Computed values

trigonal AsGaInN (11-20) in P3m1, no. 156, 7.5 Å slab
functional: DFT-PBEsol
electron affinity: 4.5 eV

orthorhombic MgO3V in Cmcm, no. 63, cobalt-for-magnesium substitution (Co_Mg), 1/6 substitution
functional: DFT-PBEsol
substitution energy: 4.7 eV

orthorhombic C2Ge5Si8Sn in Fmm2, no. 42
functional: DFT-r2SCAN
volume: 19 Å³ per atom

Cu3Au-type Pt₃Sn, Re atom occupying a Sn lattice site, 1-in-8 replacement
functional: PET-OMat-S (machine-learned potential)
substitution energy: 2.1 eV

L12 CrNi3 in Pm-3m, no. 221, neutral antisite chromium on the nickel sublattice (Cr_Ni), 32 atoms/cell
functional: DFT-r2SCAN
remark: doubtful
density of states within about 0.4 eV of the Fermi level: 1.140 states/eV per atom
spin polarisation near the Fermi level: 59.08 %
net spin moment of the cell: 13.77 μB
largest spin moment on one atom: 2.792 μB

monoclinic Al3As2GaIn2P4 in Cm, no. 8
functional: DFT-PBEsol
formation energy: -0.4 eV per atom

tetragonal B2Co2Hf (100) in I4/mmm, no. 139, 5.1 Å slab
functional: mBEEF
work function: 4.7 eV

monoclinic ordered Sn0.5Ge0.25Si0.25 in Pm, no. 6, aluminum-for-tin substitution (Al_Sn) (site 4 of 6), 1/12 substitution
functional: r²SCAN+D3(BJ)
density of states within about 0.4 eV of the Fermi level: 0.129 states/eV per atom

orthorhombic Ge6VZr2 in C222, no. 21
functional: WC
remark: doubtful: it includes the strain energy of another functional's geometry
formation energy: -0.5 eV per atom

trigonal MnNiO8Se2 in P-3m1, no. 164, neutral antisite manganese on the selenium sublattice (Mn_Se), 36 atoms/cell
functional: AM05
remark: not the ground state
net spin moment of the cell: 20 μB
largest spin moment on one atom: 3.367 μB

rhombohedral AlS2Sn in R-3m, no. 166, neutral carbon at an interstitial site (C_i), 28-atom host supercell, chemical potentials taken from the elemental phases
functional: DFT-HSE06
remark: doubtful: it includes the strain energy of another functional's geometry
formation energy: 2.6 eV

monoclinic As6Ga6InSb in Cm, no. 8, neutral antisite arsenic on the gallium sublattice (As_Ga) (site 6 of 6), 42 atoms/cell
functional: DFT-r2SCAN
mean outward shift of the defect site's first shell of neighbours: 0.128 Å
largest shift of a host atom: 0.147 Å

Ba2Pd4ZnIn3 in C222, neutral Pd-on-In antisite (4-fold site), 30-atom cell
functional: BEEF-vdW
density of states within about 0.4 eV of the Fermi level: 0.477 states/eV per atom

BaPbRu2O6 in P3m1
functional: LAK
density of states within about 0.4 eV of the Fermi level: 0.575 states/eV per atom

Si2V2W, thin film exposing the (100) face, with a thickness of about 10 Å, orientation given in the ordered crystal's own axes
functional: MS0
work function: 4.6 eV

orthorhombic B2Fe6Si in Immm, no. 71, osmium-for-iron substitution (Os_Fe) (10-fold site), 1/24 substitution
functional: DFT-HSE06
density of states within about 0.4 eV of the Fermi level: 0.322 states/eV per atom
spin polarisation near the Fermi level: -24.81 %
net spin moment of the cell: 62.1 μB
largest spin moment on one atom: 2.992 μB

tetragonal BaFe2Si2 in I4/mmm, no. 139
functional: DFT (LDA)
remark: doubtful: it includes the strain energy of another functional's geometry
formation energy: -0.4 eV per atom

RuFeAl2 in Fm-3m
functional: PET-OMat-S (machine-learned potential)
longitudinal speed of sound in a polycrystal: 6.429 km/s
transverse speed of sound in a polycrystal: 3.243 km/s
elastic Debye temperature: 462.2 K

rhombohedral AgAu2RhSc4 (11-20) in R-3m, no. 166, 7.1 Å slab
functional: DFT-r2SCAN
work function: 3.6 eV

Cd3Hg2S5 in Imm2, (100) surface, 8.3 Å film
functional: HLE17
electron affinity: 5.4 eV

cubic Nb3Rh in Pm-3n, no. 223, palladium-for-niobium substitution (Pd_Nb), 1/24 substitution
functional: PET-OMat-S (machine-learned potential)
substitution energy: 0.3 eV

Ti4Ru5Ge in P4/mmm, (101) surface, 11.9 Å film
functional: DFT-r2SCAN
mean distance to the nearest neighbour: 2.527 Å
distance between the film's outermost nuclei: 11.20 Å
shortest distance between two atoms: 2.415 Å

La5Sb3Br in P63/mcm, neutral Br-on-Sb antisite, 36-atom cell
functional: DFT-PBEsol
density of states within about 0.4 eV of the Fermi level: 0.759 states/eV per atom

LaPd2Sn2 in C2/m, (010) surface, 10.2 Å film
functional: DFT-r2SCAN
mean distance to the nearest neighbour: 2.762 Å
distance between the film's outermost nuclei: 9.433 Å
shortest distance between two atoms: 2.599 Å

triclinic Al11LaRh in P-1, no. 2, neutral aluminum vacancy (V_Al) (next to 8 Al and 2 Rh), 26 atoms/cell
functional: DFT-r2SCAN
mean outward shift of the defect site's first shell of neighbours: -0.077 Å
largest shift of a host atom: 0.215 Å

tetragonal F2HTl (100) in I4/mcm, no. 140, 14.6 Å slab
functional: DFT (LDA)
ionization potential: 7.3 eV

SrMgSi in Pnma, (100) surface, 11.6 Å film
functional: DFT-r2SCAN
surface energy: 1.2 J/m²

tetragonal AuIn4Ni (101) in P4/mmm, no. 123, 11.0 Å slab
functional: r²SCAN+rVV10
surface energy: 1.1 J/m²

tetragonal CdHg2Te5Zn2 (100) in I-4m2, no. 119, 4.5 Å slab
functional: DFT-HSE06
surface energy: 0.2 J/m²

tetragonal InScZr (100) in I4mm, no. 107, 4.9 Å slab
functional: DFT-PBEsol
work function: 3.4 eV

trigonal PdPtSb2 (10-10) in P-3m1, no. 164, 14.3 Å slab
functional: r²SCAN+SOC
density of states within about 0.2 eV of the Fermi level: 0.377 states/eV per atom

orthorhombic CdTe3Zn2 in Cmc21, no. 36, neutral hydrogen at an interstitial site (H_i), 36 atoms/cell
functional: DFT-PBEsol
remark: doubtful
net spin moment of the cell: 0.250 μB
largest spin moment on one atom: 0.025 μB